Simulation summary

SOGGA predicts that Nb$_3$V$_2$W$_3$ intermetallic (Immm, orthorhombic) has a volume of 15.6 Å³/atom.